Formula  System  Functional  Remark  Energy change on reactant adsorption (adsorbed minus separated) [eV]  Energy of the separated products relative to the separated reactants [eV]  Reaction energy ΔEr before product desorption, referenced to the separated reactants [eV]  E_des of the gas-phase product [eV]
(101) face of α-cristobalite (SiO2) bearing 4.9 single silanols (≡Si–OH) per square nanometre  reaction O-B(OiPr)2* + H2O → O-B(OH)(OiPr)* + iPrOH (co-reactant's ligand exchange; following O-H* + B(OiPr)3 → O-B(OiPr)2* + iPrOH; the grafted B is bonded to one O of the surface), cell area 1.63 nm²  HSE06-D3(BJ)//r²SCAN+rVV10 with a ωB97M-V cluster correction  not checked against measurements  -0.60  0.55  -0.35  0.90